Computed values

Compound & Symmetry & Case & Method & Remark & Result & measured \\
\hline
MnPO3 & - & 2D sheet & r²SCAN & not the ground state & VBM depth below vacuum 7.03 eV & - \\
ζ-Mn2N & Pbcn & +2.4% uniaxial strain along [001] & GGA-PBE & - & lattice constant a 4.359 Å; b lattice parameter 5.508 Å; unit cell dimension c 4.932 Å; density 6.949 g/cm³; mean NN distance 1.926 Å; minimum distance from Mn to its nearest neighbors 1.926 Å & unstrained Mn2N (phase not stated): density = 6.51 g/cm³ (X-ray) \\
SnGeO4 & No. 65 & +0.75% shear, axes [100] and [001] & GGA-PBEsol & without LO-TO splitting & maximum zone-center phonon frequency (no LO-TO splitting) 775 cm⁻¹ & - \\
HfZrVSe6 & - & 2D sheet, in-plane strain: +0.5%, biaxial & DFT-LDA & - & DOS within ~0.2 eV of E_F 0.700 states/eV per atom; near-E_F spin polarization 39.52 %; largest local spin magnetic moment μ_spin 1.581 μ_B & - \\
YInN2 & No. 129 & -1.6% strain applied along the [110] axis & HSE06@PBE & - & theoretical band gap E_g 1.69 eV & - \\
wurtzite indium(III) antimonide & - & - & r²SCAN & - & min. optical phonon freq. at Γ (imag. as negative) 32.42 cm⁻¹ & - \\
CdGeI6 & - & sheet, +1.6% biaxial strain in its plane & GGA-PBEsol & - & strain energy E_s 1.750 meV per atom; avg. in-plane σ_2D (tension > 0) 0.339 N/m & - \\
W4S3Se5 & P3m1 & +1% biaxial strain in the (0001) plane & PBE+D3(BJ) & - & cell volume per atom 19.2 Å3/atom & - \\